Simulation summary

At the r²SCAN+rVV10 level, RuCpEt(CO)2 adsorbed on α-cristobalite SiO2(101) with 4.9 single silanols per nm² (coverage 0.61 per nm², intact) shows a surface deformation energy of 0.20 eV, an energy cost of distorting the adsorbate from its free geometry to its adsorbed geometry of 0.02 eV, an adsorbate-surface interaction energy E<sub>int</sub> at the adsorbed geometry of -1.00 eV and an adsorption energy contribution from nonlocal vdW correlation of -0.38 eV.
According to r²SCAN+rVV10, propene adsorbed on bare Cu(111) (coverage 1.14 per nm², intact) has a surface deformation energy of 0.11 eV, an energy cost of distorting the adsorbate from its free geometry to its adsorbed geometry of 0.20 eV, an adsorbate-surface interaction energy E<sub>int</sub> at the adsorbed geometry of -0.95 eV and an adsorption energy contribution from nonlocal vdW correlation of -0.34 eV.